First-principles data

When Zn2HgSbI3 (Pm, No. 6) is calculated with PBEsol, the bulk modulus is 16 GPa.
When Ca2Pd3Cu (R-3m) is calculated with HSE06 (remark: without LO-TO splitting), the top optical phonon is 234 cm-1.
When BaAuSn (P6_3/mmc, No. 194) (biaxial ε_∥ = +0.75%, (11-20) plane) is calculated with r²SCAN, the lowest optical phonon at the zone centre (negative if imaginary) is 37.19 cm⁻¹.
We ran GW (G₀W₀@HSE06) on YSc6GaN8 (Cmmm, No. 65) and found that its computed smallest direct gap is 1.396 eV.
We ran r2SCAN+SOC on Y3Zn2Ga (P-3m1, No. 164) and found that its computed band gap is 0.0 eV.
We ran HISS+SOC on Na2HfSeO6 (R-3, No. 148) (remark: without LO-TO splitting) and found that its top optical phonon is 939 cm-1.
We ran HSE06 on MgTiZn (P4/nmm) and found that its volume is 18 Å³/atom.
When Ca2Bi2O7 (P-1, No. 2) is calculated with PBEsol, the bulk modulus is 72 GPa.